Simulation summary

crystal; case; method; remark; average O 1s XPS binding-energy shift (initial-state approximation, referenced to the same atoms without the defect) [eV]
non-crystalline InGaZnO4; "11 non-hydroxyl O atoms (those within 4 Å of the defect) at interstitial H (charge -1; as a hydroxyl; nearest metals Zn at 2.6 Å, Zn at 2.7 Å, In at 2.7 Å, Ga at 3.1 Å and Ga at 3.3 Å)"; r²SCAN; "not checked against measurements; a learned potential made the glass; metals trap two of the electrons, and in HSE06 such forms are almost never as stable as charge +1; includes a lasting rearrangement of the glass; without the cell's charged background, about 0.2 eV higher per unit of positive charge"; 0.04